Simulation summary

crystal, case, method, Mg migration energy Em (vacancy mechanism) [eV]
L-Mg2NF, "ion: Mg, by: vacancy, directions: 1", "r2SCAN (on a learned potential's structures, which DFT didn't relax again where its forces were small, with any size correction from that potential's own relaxations)", 0.56